Simulation summary

a learned potential, on a structure that the potential relaxed and DFT didn't predicts that Pt$_{6}$Fe$_{17}$Zr$_{6}$ (space group #225) has a volume by a learned potential, on a structure that it relaxed and DFT didn't of 14.85 Å³ per atom, a formation energy by a learned potential, on a structure that it relaxed and DFT didn't of -0.267 eV per atom and an energy above rivals by a learned potential, on a structure that it relaxed and DFT didn't of 190 meV per atom.